Calculated properties

Compound	Space group	experiment	Method	Result
La4PSeS2	P2/m, no. 10	-	r²SCAN+rVV10	states at the Fermi level per eV per atom of its element (La 5d) 0.65; states at the Fermi level per eV per atom of its element (La 4f) 0.14; states at the Fermi level per eV per atom of its element (P 3p) 0.074; states at the Fermi level per eV per atom of its element (Se 4p) 0.063; states at the Fermi level per eV per atom of its element (S 3p) 0.054
β-silver metavanadate	Cm, no. 8	AgVO3 (orthorhombic): density 5200 kg/m³	r2SCAN	shear modulus 17.9 GPa; Young's modulus 50.5 GPa; Poisson ratio 0.41; density 5.51 g/cm³; hydrostatic bulk modulus 77.8 GPa; universal anisotropy index 7.2
bismuth niobate	I4_1/a, no. 88	-	r²SCAN + spin-orbit coupling	valence spin splitting 0.00 meV; valence spin splitting coefficient α 0.00 eV Å; conduction spin splitting 0.00 meV; conduction spin splitting coefficient α 0.00 eV Å
GaPBr	R-3m, no. 166	-	r²SCAN+rVV10	hole mass (in the ab plane) 0.72 m_e; hole mass (along c) 2.7 m_e
Cs2KInAs2	Ibam, no. 72	-	r²SCAN+rVV10	mean Bader basin volume (Cs) 42.1 Å³; mean Bader basin volume (K) 21.4 Å³; mean Bader basin volume (In) 22.4 Å³; mean Bader basin volume (As) 43.2 Å³
PdAu4Zn3	I4/mmm, no. 139	-	r2SCAN	nearest neighbours (Au–Zn) 2.71 Å; nearest neighbours (Pd–Au) 2.84 Å
BaV(PO4)2	P-1, no. 2	-	r²SCAN+U	nearest neighbours (P–O) 1.51 Å; nearest neighbours (V–O) 1.85 Å; nearest neighbours (Ba–O) 2.87 Å
Zn5In	C2/m	-	r2SCAN	states at the Fermi level 0.26 per eV per atom